Q: What does r2SCAN+rVV10 give for the band of the O-H stretch of hydrogen-bonded OH bonded to Si (one mode per cell) at the reacting site before the step O-Ru(EtCp)* + N2H4 → O-Ru(NHNH2)* + EtCpH (earlier: Ru(EtCp)(dmpd) binds at O-H and loses dmpd as Hdmpd; dmpd = 2,4-dimethylpentadienyl) on hydroxylated α-cristobalite SiO2(101) (single silanols, 4.9 OH/nm²) (in-plane cell area of 1.6 nm²)?
A: The mean length of the stretching bonds is 0.977 Å, the Cartesian force constant between the bond's two atoms (along the bond) is 43.2 eV/Å² and the hydrogen-bond length from H to O is 2.08 Å.

Q: What does r2SCAN with HSE06 band edges give for the point defect Rh_{Hf} in monoclinic HfO2 (remark: the carriers may be the host's own; a charge may not be stable; a further charge may be stable)?
A: The highest stable charge is 2 e.

Task: estimate the r2SCAN + T-matrix and Boltzmann transport result for the point defect As_{i} in 4H-CSi (4H, q = 0, 1 unpaired electron, 1×10²⁰ cm⁻³, averaged over crystal directions) (remark: this method missed its lab check; leaves out scattering by the defect's spin or reorientation).
Answer: lattice thermal conductivity at 200 K 227 W/(m K), lattice thermal conductivity at 400 K 107 W/(m K) and lattice thermal conductivity at 600 K 75.0 W/(m K)